First-principles data

inverse Heusler CoFe2Si (F-43m, No. 216), Ni substitutional on Co (NiCo), 1 out of 8 | GGA-PBEsol | substitution energy: 0.28 eV
In8GaSn6 (R-3) | HSE | density of states within about 0.4 eV of the Fermi level: 0.402 states/eV per atom
triclinic AlLa4SbSeS (P-1, No. 2) | vdW-DF2 (remark: doubtful: it includes the strain energy of another functional's geometry) | energy of mixing from La4AlSbSe2 and La4AlSbS2 in the P2/m structure: 4.522 meV/atom
Fe4PdNi7 (P-1), neutral Ni-on-Fe antisite (next to 3 Fe, 8 Ni and 1 Pd), 24-atom cell, from the pure elements | SevenNet-l3i5 (machine-learned potential) | formation energy: 0.07 eV
monoclinic vanadium platinum selenide VPtSe4 (C2/m, No. 12) | BEEF-vdW (remark: doubtful: it includes the strain energy of another functional's geometry) | formation energy: -0.44 eV/atom
Sr2IrIn2 (C2/m) | r²SCAN | volume: 28.9 Å³/atom
orthorhombic intermetallic TiV3 (Cmcm, No. 63), (001)-oriented surface, 8.4 Å thin film | r²SCAN | density of states within about 0.2 eV of the Fermi level: 1.415 states/eV per atom
orthorhombic barium nickel germanide BaNiGe (Pnma, No. 62), (100)-oriented surface, 8.8 Å thin film | PET-MAD-S 1.6 (machine-learned potential) | surface energy: 0.75 J/m2
PdAu4In, (100) film, about 9 Å thick (on the ordered crystal's own axes), with Ag for the outermost Au | MGGAC | work function: 4.28 eV
orthorhombic intermetallic Ag4Cu (Pmmm, No. 47) | vdW-DF3-opt1 | computed band gap: 0.00 eV
Pb4CdTeSSe3 (Pm) | GAM (remark: doubtful: it includes the strain energy of another functional's geometry) | formation energy: -0.29 eV/atom
In2GaAlTe4 (I-42m), (100) surface, 12.4 Å film | r²SCAN | ionization energy: 5.33 eV
trigonal sodium iron aluminum hydride NaFeAlH6 (P312, No. 149), neutral interstitial O atom (O_i), 72 atoms/cell | GGA-PBEsol | net spin moment of the cell: 2 μB
Fe5Ir (P4/mmm) | GGA-PBEsol | density of states within about 0.2 eV of the Fermi level: 1.062 states/eV per atom | spin polarisation near the Fermi level: 12.38 % | largest spin moment on one atom: 2.285 μB
GaAl2PSb2 (Imm2), (100) surface, 6.3 Å film | LDA | electron affinity: 5.09 eV
hexagonal intermetallic Ru3Ir2 (P-6m2, No. 187), Au substitutional on Ir (AuIr) (site 1 of 2), Au doping level: 25% | MS-PBEl | density of states within about 0.4 eV of the Fermi level: 0.908 states/eV per atom